DFT results

[DFT (PBEsol)] Mg₃La intermetallic in I4/mmm, tetragonal: computed energy band gap = 0.00 eV; vs experimental value: Mg3La (Fm-3m): band gap = 0 eV (a metal, no gap)